Within hybrid DFT (HSE06), an interfacial Ge dangling bond (Si₂Ge back-bonds) at SiO₂ on unstrained Si₀.₂₅Ge₀.₇₅(001) (1.4 Å into the Si0.25Ge0.75 from interface 1, total charge +1, reaction: Ge-H + H on an anion → bare Ge + H2) (remark: one path at one site in one model; this method missed its lab check) is found to have a relative TS energy (reference: neutral dangling bond alone + H₂ gas + hole at Ev of Si₀.₂₅Ge₀.₇₅) of 0.59 eV and an energy of the final state with respect to the bare neutral dangling bond, a free H₂ molecule and a hole at the Si₀.₂₅Ge₀.₇₅ valence band maximum of 0.17 eV.